DFT results

compound & symmetry & lab value & theory & result \\
\hline
CrAlSbO6 & P42nm & - & r²SCAN+U & energy above hull 21 meV/atom; density 5.50 g/cm³; formation energy with spin-orbit coupling -2.276 eV/atom \\
Ca$_{3}$Al$_{3}$TaSi$_{2}$O$_{14}$ & #150 & density 4.04 g/cm³ (langasite type, single crystal, 298 K) & r2SCAN & energy above hull 13 meV/atom; cohesive energy 6.53 eV/atom; density 4.02 g/cm³; formation energy with spin-orbit coupling -3.303 eV/atom \\